Formula	Space group	Theory	Remark	Energy of mixing ΔE_mix (reference states: Te2O3F2 and Te2O3Cl2, both in space group P-1) [meV/atom]
Te4O6ClF3	P1	HSE06+D3	doubtful: the cell and its end members may not have kept one structure	16.16